Calculated properties

Compound	System	Method	Remark	Result
bare (1-102) surface of α-Al2O3	ordered monolayer of the thiol C10H5F17S (R-SH → RS* + H*, R = 1H,1H,2H,2H-perfluorodecyl, H* on a surface anion), areal density 3.08 nm⁻², 3-molecule supercell	optB88-vdW on rev-vdW-DF2 geometries	not checked against measurements	monolayer formation energy per molecule from the uncoated substrate and the vapor (negative values favorable) -2.50 eV
bare (111)-oriented aluminum surface	ordered monolayer of the phosphonic acid C18H39O3P (R-PO(OH)2 → RPO3H* + ½ H2, R = octadecyl), areal density 4.84 nm⁻², 1-molecule supercell	optB88-vdW on rev-vdW-DF2 geometries	not checked against measurements; a thicker slab binds a little more weakly	monolayer formation energy per molecule from the uncoated substrate and the vapor (negative values favorable) -4.66 eV
bare (111)-oriented gold surface	ordered monolayer of the alkyne C12H5F17 (R-C≡CH → RCC* + ½ H2, R = 1H,1H,2H,2H-perfluorodecyl), areal density 2.75 nm⁻², 1-molecule supercell	r2SCAN+rVV10 on rev-vdW-DF2 geometries	not checked against measurements; without the herringbone reconstruction	monolayer formation energy per molecule from the uncoated substrate and the vapor (negative values favorable) -0.83 eV; surface work function prior to functionalisation 5.28 eV
pristine m-ZrO2(-111)	ordered monolayer of the carboxylic acid C12H24O3 (R-COOH → RCOO* + H*, R = 11-hydroxyundecyl, H* on a surface anion), areal density 4.51 nm⁻², 2-molecule supercell	BEEF-vdW on rev-vdW-DF2 geometries	not checked against measurements	monolayer formation energy per molecule from the uncoated substrate and the vapor (negative values favorable) -2.17 eV
hydroxylated rutile SnO2(110), with 4.7 terminal OH and 4.7 bridging OH per nm²	ordered monolayer of the silanetriol C6H8O3Si (O-H* + R-Si(OH)3 → O-Si(OH)2R* + H2O, R = phenyl), 3.11 molecules per nm², 2 per cell	r2SCAN+rVV10 on rev-vdW-DF2 geometries	not checked against measurements; sensitive to the slab's thickness; the silanes aren't cross-linked; includes a rearrangement of the surface	monolayer formation energy per molecule from the uncoated substrate and the vapor (negative values favorable) -0.82 eV
bare (111)-oriented silver surface	ordered monolayer of the carboxylic acid C7H5F9O2 (R-COOH → RCOO* + ½ H2, R = 1H,1H,2H,2H-perfluorohexyl), areal density 2.78 nm⁻², 1-molecule supercell	optB88-vdW on rev-vdW-DF2 geometries	not checked against measurements	monolayer formation energy per molecule from the uncoated substrate and the vapor (negative values favorable) -0.97 eV
bare (111)-oriented platinum surface	ordered monolayer of the carboxylic acid C11H5F17O2 (R-COOH → RCOO* + ½ H2, R = 1H,1H,2H,2H-perfluorodecyl), areal density 2.5 nm⁻², 1-molecule supercell	optB88-vdW on rev-vdW-DF2 geometries	not checked against measurements	monolayer formation energy per molecule from the uncoated substrate and the vapor (negative values favorable) -1.33 eV
bare (101)-oriented anatase TiO2 substrate	ordered monolayer of the carboxylic acid C12H25NO2 (R-COOH → RCOO* + H*, R = 11-aminoundecyl, H* on a surface anion), areal density 3.45 nm⁻², 2-molecule supercell	rev-vdW-DF2	not checked against measurements	monolayer formation energy per molecule from the uncoated substrate and the vapor (negative values favorable) -2.19 eV; reaction energy per unit area relative to the uncoated surface and gas-phase molecules (negative = favorable) -7.5 eV/nm²